Calculated properties

According to HSE06 hybrid DFT, the SnMg2SiN4 (100) surface in #82 (d_slab = 11.8 Å) has a computed smallest direct gap of 0.671 eV.

At the DFT (PBE) level, the (11-20) surface of hcp Ir in P63/mmc (5.5 Å film) shows a density of states within about 0.2 eV of the Fermi level of 1.684 states/eV per atom.

According to rev-vdW-DF2, a (100)-oriented film of SnP (around 12 angstroms thick, outermost tin swapped out for aluminum) has a work function of 5.0 eV.

According to DFT (PBE), Ba2SeS in P4/mmm has a shear modulus (Hill average) of 22.76 GPa, a Young's modulus (Hill average) of 57.12 GPa, an energy of mixing from BaS and BaSe in the Fm-3m structure of 12.47 meV/atom, a Poisson's ratio (Hill average) of 0.255, a longitudinal speed of sound in a polycrystal of 3.892 km/s and a transverse speed of sound in a polycrystal of 2.233 km/s.

According to DFT (PBE), Nb3CN2 in #71 has a computed band gap of 0.0 eV.

At the HSE06@PBE level, an ultrathin sheet of Ga2TeSe in #160 (1 monolayer) (remark: doubtful) shows an electron affinity of 3.5 eV.

According to PET-OMAD-S+D3(BJ) (machine-learned potential), In2PAs in #156 has a shear modulus (Hill average) of 26.97 GPa, a Young's modulus (Hill average) of 70.95 GPa, an elastic constant C11 of 102.2 GPa, an elastic constant C12 of 51.04 GPa, an elastic constant C13 of 38.01 GPa and an elastic constant C33 of 118.2 GPa.

At the DFT (PBE) level, InAlZnO4 in Cm shows a lattice constant a of 5.705 Å, a lattice constant b of 3.295 Å, a lattice constant c of 8.859 Å, a density of 5.537 g/cm³, a mean distance to the nearest neighbour of 1.969 Å and a mean distance from In to its 6 nearest neighbours of 2.202 Å.

At the PBE+D3(BJ) level, the (100) surface of HgZn2Se3 in Imm2 (4.1 Å film) shows an ionization potential of 5.6 eV.

According to DFT (PBEsol), the (010) surface of PbSO3 in P21/m (10.6 Å film) has an electron affinity of 3.1 eV.

At the PET-MAD-S 1.6+D3(BJ) (machine-learned potential) level, TiPtSi in Pnma shows a volume of 15 Å³ per atom.

At the DFT (PBEsol) level, the SnGe2N4 (010) surface in #11 (d_slab = 8.1 Å) (remark: doubtful: it includes the strain energy of another functional's geometry) shows a surface energy of 1.8 J/m².

According to r2SCAN meta-GGA, neutral Pd on the Ge site in Pt3PdTi4Ge4 in #215 (24 atoms/cell) has a mean outward shift of the defect site's first shell of neighbours of 0.093 Å and a largest shift of a host atom of 0.096 Å.

At the LAK level, the CuPt-ordered AlInP2 (11-20) surface (d_slab = 6.1 Å) shows an electron affinity of 4.7 eV.

At the PET-OMAD-S+D3(BJ) (machine-learned potential) level, MoZrTeO8 in #156 shows a volume of 17 Å³ per atom.

At the r2SCAN meta-GGA level, the Ni2Fe3 (110) surface in #139 (d_slab = 5.3 Å) (remark: doubtful: it includes the strain energy of another functional's geometry) shows a surface energy of 2.5 J/m².

At the DFT-LDA level, Sn4GeSi3 in #160 (with +1% equibiaxial strain applied parallel to (0001)) shows a density of states within about 0.4 eV of the Fermi level of 0.183 states/eV per atom.

At the DFT (PBEsol) level, Ti4CN in #22 shows a volume of 13 Å³ per atom.

At the DFT (PBE) level, Cd3ZnSe2Te2 in Cmm2 shows a volume of 31 Å³ per atom.

At the DFT (PBE) level, PbFeRu2 in #225 (remark: doubtful) shows a density of states within about 0.2 eV of the Fermi level of 0.551 states/eV per atom and a spin polarisation near the Fermi level of 56.53 %.

At the DFT (PBEsol) level, the B1 MnO (001) surface (d_slab = 13.3 Å) (remark: not the ground state) shows a work function of 3.2 eV.

According to DFT (PBEsol), Ti on the Hf site in Zr2HfS6 in #164 (sublattice concentration 1/4) (remark: doubtful: it includes the strain energy of another functional's geometry) has a substitution energy of 0.9 eV.

According to DFT (PBEsol), LiCsBrCl in #129 has an energy of formation of -1.9 eV per atom.

At the PBE0@PBE level, the (010) surface of SiGe in Ama2 (22.2 Å film, hydrogen-capped) shows an electron affinity of 3.3 eV.